Calculated properties

thermal ALD of rhodium on Rh(100) with [RhCl(CO)2]2 as the precursor and SiH4 as the co-reactant, doses: 10 Pa for 2 s then 100 Pa for 10 s, with 5 s purges by a mean-field microkinetic model on rev-vdW-DF2 (worse than guessing on published processes) (remark: this model missed its lab check; the model has no sink for the precursor's carbon, so any that stays limits growth; some by-products' volatility is assumed; by-products leave only because the model's crowding weakens their binding; unlimited, CVD-like growth from an endless supply of gas, with solid Rh2Si favoured; growth counts as unlimited only by its amount, and may be saturated) => net Rh atom uptake per ALD cycle at 200 °C 37 atoms/nm²
ZnO(0001) (wurtzite, hydroxylated, 5.6 bridging OH/nm²), surface Zn atom (bonded to 3 O, and to O of the adsorbate; 1.4 Å below the adsorbate-free surface's top heavy atom) beside the adsorbed product of the step O-SnMe(NMe2)2* + H2O → O-SnMe(NMe2)(OH)* + HNMe2 (earlier: SnMe(NMe2)3 binds at O-H and loses NMe2 as HNMe2), coverage 0.92 per nm² by r2SCAN on r2SCAN+rVV10 geometries (remark: the slab has an unscreened polarization field; the product may have lower forms) => net Bader charge of the zinc atom in the ground state 1.27 e, q_Bader(Zn) with the core hole (hole charge included) 1.86 e
InAlP2 (P-4m2), silicon interstitial (Si(i)) by r²SCAN (remark: the guest may have taken a host atom's site) => Bader charge on Si for defect charge state q = +4 2.02 e
Si-terminated PtSi(011) with subsurface interstitial H, axes b < a < c, the most weakly bound atom of an adsorbed layer of 10.1 H atoms/nm² (8 per cell), with the others left on the surface, most stable site 2.37 to 4.73 Å deep by rev-vdW-DF2 (remark: this method missed its lab check on pure metals; reference state: metastable, as a structure with two adatoms bonded lies lower) => relative energy (on-surface hydrogen taken as zero) 1.28 eV
rhodium silicide (RhSi) (Pnma), freestanding nanowire (growth direction [001], diameter 0.84 nm), 26 atoms per repeat, as Rh13Si13, 300 K, current along the wire by r²SCAN (remark: not checked against measurements; partly reconstructed from the ideal cut) => ballistic Landauer conductance at μ − EF = -0.2 eV 2.60 G₀, ballistic Landauer conductance at μ − EF = -0.1 eV 3.23 G₀, ballistic Landauer conductance at μ − EF = +0.1 eV 2.22 G₀, ballistic Landauer conductance at μ − EF = +0.2 eV 1.15 G₀
gas-phase dissociative electron attachment e⁻ + Cu(nacnac)(OH2) → Cu(OH2)⁻ (as loosely held pieces) + nacnac, nacnac: N,N'-dimethyl-2,4-pentanediiminato by B2GP-PLYP-D3(BJ)//ωB97X-D3(BJ) (remark: not checked against measurements; spin-contaminated) => thermochemical onset at 0 K 2.63 eV
a bilayer of SnSSe (S-Sn-Se from the bottom) on SnSSe (Se-Sn-S from the bottom) sliding from AcB CaB to AcB AbC stacking, sites lettered from the bottom, anions in capitals by optB86b-vdW (remark: not checked against measurements; sensitive to the choice of valence shells) => interlayer binding energy Eb 20.16 meV/Å^2, barrier height along the sliding path 22.31 meV per unit cell, interlayer slip barrier per unit interface area 1.831 meV/Å^2, maximum interfacial shear stress between the sliding layers 429 MPa
C interstitial near the SiO2/4H-SiC(1-100) interface, 2.4 Å into the 4H-SiC from interface 1, bonded to 1 C + 2 Si at charge +2, bonded to 1 C + 3 Si at charge -2 by HSE06 (remark: one site in one model; the defect moves or rebonds away from this site; its depth differs with its charge; this method missed its lab check; includes rebonding) => fixed-geometry 0 → -1 level above the valence-band edge of 4H-SiC 3.58 eV, relaxation energy after the vertical transition from charge 0 to -1 1.08 eV, fixed-geometry -1 → 0 level above the valence-band edge of 4H-SiC 1.91 eV, relaxation energy after the vertical transition from charge -1 to 0 0.59 eV, mass-weighted distortion ΔQ (0/-1) 4.4 amu^½ Å
product complex of the gas-phase reaction MoH2Cp2 + Si(OH)3(Si(OH)3) → MoH(Si(OH)3)Cp2 + SiH(OH)3, singlet; second reactant: a molecular model of an oxygen vacancy, which is an Si-Si bond; surface modeled: silica by ωB97M-V//ωB97X-D3(BJ) (remark: not checked against measurements) => enthalpy change from the free reactants at 298 K -119.2 kJ/mol
reaction AlH3(N(CH3)3)* → AlH3* + N(CH3)3* on Al-terminated Al3Ti(110) precovered with 17.9 Ti per nm², 1.4 nm² cell by harmonic transition-state theory on RPBE//rev-vdW-DF2 (remark: the surface itself rearranges; the program warned about an electronic state; may be too fast, as any rise to the separated fragments isn't counted; further bonds break past the saddle) => log10 of the probability of reaction per surface impingement from the gas at 300 °C 0.0
monoclinic hafnium oxide, nitrogen-for-oxygen substitution adjacent to a niobium-for-hafnium substitution (N(O)–Nb(Hf)), charge -1, spin 1/2, on the O site with 4 Hf at a mean 2.20 Å, about C1 symmetry, nucleus: O with 3 Hf at 2.13 to 2.25 Å and 1 Nb at 2.17 Å, 2.17 Å from the atom with the most spin by HSE06 => smallest-magnitude principal value of the ¹⁷O hyperfine tensor 2.48 MHz, oxygen-17 hyperfine interaction tensor eigenvalue with the middle absolute value 3.43 MHz, ¹⁷O HFC principal value Aii (greatest in magnitude) -5.20 MHz, A_iso^core(¹⁷O) 0.72 MHz
Ta2N (P-3m1), free-standing 0.7 nm thick (01-11) film, 9 atomic layers, both faces Ta-terminated and cut 0.18 Å above the next N layer, 300 K, current along [2-1-10] by PBEsol + non-self-consistent spin-orbit coupling on rescaled r2SCAN geometries (remark: not checked against measurements) => G_ball/W 3.94 G₀/nm, ballistic conductance per unit cross-sectional area 0.437 ×10¹⁵ S/m², conductance per unit cross section relative to bulk in the ballistic limit 0.667, ratio of electrical conductivity to that of the bulk for a common constant relaxation time 0.460
3R-molybdenum disulfide (R3m), silver-for-molybdenum substitution (Ag(Mo)) by DD-RSH-CAM => ZPL (e⁻ capture at q = 0) 0.92 eV, relaxation energy E_rel (electron capture, initial charge 0) 0.03 eV, Eem (radiative e⁻ capture, initial charge 0) 0.89 eV, photoluminescence linewidth at 300 K for recombination of a conduction-band electron with the defect in charge state 0 0.09 eV
bare (001) surface of β-Mo2N, etch step CCl4(g) → CCl3 (on 2 Mo) + Cl (on 2 Mo), where the CCl3 is held only through its Cl, with no bond from its C to the surface (CCl4 breaking its C-Cl bond), 1.44 nm² cell by r2SCAN+rVV10 (remark: not checked against measurements; a far lower form of the product probably exists; r2SCAN+rVV10's magnetism here may be an artefact; the surface is metastable, as it has a lower form) => reaction energy referenced to the separated reactants -3.26 eV
aqueous [Hf(C2H4NO2)(OH)2(H2O)3]⁺, pentagonal bipyramidal, singlet, ligand bound by 1 amine N and 1 carboxyl O; ligand, in any protonation state: glycinate by B3LYP-D4/C-PCM with no outer waters => harmonic frequency of the highest-energy normal mode 3871 cm⁻¹
amorphous SiO2 with 4.1 OH per nm², reaction O-H* + O-Fe(C5H5)* → (O)2Fe* + CpH (later ligand exchange; following O-H* + FeCp2 → O-Fe(C5H5)* + CpH; the grafted Fe is bonded to one O and one OH of the surface), 1.45 nm² cell by r2SCAN+rVV10 (remark: may be largely strain; one patch of a glass that a learned potential made) => zero-point energy correction to the reaction energy to the separated products -0.06 eV